Compound, System, Functional, Remark, Result
F on O's site in amorphous In-Ga-Zn oxide (In:Ga:Zn = 5:1:3), -, DD-PBE0, a learned potential made the glass; not checked against measurements; the sites that gave a value needn't be typical, standard deviation σ of the site-resolved reaction energies for filling oxygen vacancies of charge 0 from ½F2 to give defects of charge +1 with the Fermi level at the bottom of the conduction band 0.40 eV; standard deviation σ of the site-resolved reaction energies for filling oxygen vacancies of charge +2 from ½F2 to give defects of charge +1 with the Fermi level at the bottom of the conduction band 0.30 eV
polar orthorhombic (Pca21) HfO2 with Y on 12.5% of the cation sites and Nb on 12.5% of the cation sites, "stress-free, one quasi-random Hf24Y4Nb4O64 cell, uniform polarization reversal with the polar and spacer layers swapping roles", DFT-PBEsol, not checked against measurements; another path to the same state is lower, barrier height for polarization switching 69.5 meV per formula unit